DFT results

We ran r2SCAN+D3(BJ) on monoclinic Zn4SbP3Cl4 (space group Cm) and found that its electron band mass is 0.32 m₀.
When monoclinic CuBS2 (space group P21) is calculated with DFT-HSE06 (remark: doubtful), the electron band mass is 0.96 m₀.
We ran DFT-r2SCAN on rhombohedral InHgN3O6 (space group R3) and found that its electron band mass is 0.50 m₀.
We ran DFT-PBEsol on monoclinic BiLuSr2O6 (space group C2/m) (-0.8% biaxial strain parallel to (010)) and found that its electron band mass is 0.47 m₀.